Calculated properties

Within r2SCAN, 2H-LiTaSe2 is found to have an electron mass (in the ab plane) of 0.61 m_e and an electron mass (along c) of 0.39 m_e.
Within r2SCAN, ZrTi2O6 in Cm, No. 8 is found to have a gap slope with pressure of 8.5 meV/GPa, a computed gap slope with log volume of -1.51 eV, a computed least direct gap slope with log volume of -1.51 eV and a hydrostatic bulk modulus of 177 GPa.
Within r2SCAN, Rh4IrPt4 in I4/mmm, No. 139 is found to have an elastic constant (C11) of 453 GPa, an elastic constant (C12) of 186 GPa, an elastic constant (C13) of 227 GPa, an elastic constant (C33) of 421 GPa, an elastic constant (C44) of 155 GPa and an elastic constant (C66) of 106 GPa.
HfNi5Ge in P4/mmm, No. 123 was studied in r2SCAN, where its unscreened plasma energy of free electrons equals 2.71 eV, its least unscreened plasma energy over polarisations equals 2.60 eV, its lowest plasmon equals 16.09 eV, its plasmonic quality −ε1/ε2 at 633 nm equals 0.02, its sunlight absorbed by an opaque piece equals 41 % and its daylight through a 10 nm film equals 15 %.
Within r2SCAN+rVV10, Sr2SeAt2 in P-3m1, No. 164 is found to have an energy above hull of 20 meV/atom, a density of 5.58 g/cm³ and a formation energy with spin-orbit coupling of -1.848 eV/atom.
Within r2SCAN, Ta3MoGa2C2 in P3m1 is found to have a bulk modulus of 208 GPa.
Within r2SCAN, Na6CdCl8 in Fm-3m is found to have a gap slope with pressure of 27.1 meV/GPa, a computed gap slope with log volume of -0.62 eV, a computed least direct gap slope with log volume of -0.62 eV and a hydrostatic bulk modulus of 23.0 GPa.
Within r2SCAN+rVV10, ZnSn2Se4 in C2, No. 5 is found to have a bulk over shear modulus of 2.30, a longitudinal sound speed of 3.08 km/s, a transverse sound speed of 1.61 km/s, a mean sound speed of 1.81 km/s, a Debye temperature of 176 K and a minimum lattice thermal conductivity of 0.38 W/(m K).
Ba2TaO4 in I4/mmm was studied in r2SCAN, where its elastic constant (C11) equals 246 GPa, its elastic constant (C12) equals 64.9 GPa, its elastic constant (C13) equals 73.8 GPa, its elastic constant (C33) equals 205 GPa, its elastic constant (C44) equals 39.2 GPa and its elastic constant (C66) equals 60.1 GPa.
Within HSE06, MgNb2Ir3Sb3 in Cc, No. 9 is found to have a computed band gap of 1.25 eV.
Y5Rh4Ir in P4/mmm, No. 123 was studied in r2SCAN, where its electrons per atom (filled shells, Y 4d) equals 2.0, its band centre from the Fermi level (filled shells, Y 4d) equals -2.61 eV, its electrons per atom (filled shells, Rh 4d) equals 8.4, its band centre from the Fermi level (filled shells, Rh 4d) equals -2.45 eV, its electrons per atom (filled shells, Ir 5d) equals 8.1 and its band centre from the Fermi level (filled shells, Ir 5d) equals -2.64 eV.
Within r2SCAN, Zr2NbBi in P4/mmm is found to have a mean Bader charge (Zr) of 0.86 e, a mean Bader charge (Nb) of -0.50 e and a mean Bader charge (Bi) of -1.22 e.